DFT results

compound; method; remark; result
the reaction CH3NH* → CH3N* + H* on Si-terminated PtSi(011) (axes b < a < c); harmonic transition-state theory on RPBE//rev-vdW-DF2; -; "log10 of the forward rate constant in s⁻¹ (200 °C) -5.5; log10 of the forward rate constant in s⁻¹ (300 °C) -2.3; log10 of the forward rate constant in s⁻¹ (400 °C) -0.1"
surface step CH3N(CH)CH2* + O* → CH3N(CH)CH* + OH* on the (110) face of molybdenum; harmonic transition-state theory on r2SCAN+rVV10//rev-vdW-DF2; the same calculation in rev-vdW-DF2 missed its lab check on barriers; "log10 of the forward rate constant in s⁻¹ (200 °C, per site at unit coverages) -1.5; log10 of the forward rate constant in s⁻¹ (300 °C, per site at unit coverages) 1.0; log10 of the forward rate constant in s⁻¹ (400 °C, per site at unit coverages) 2.8; log10 of the backward rate constant in s⁻¹ (300 °C, per site at unit coverages) 7.6"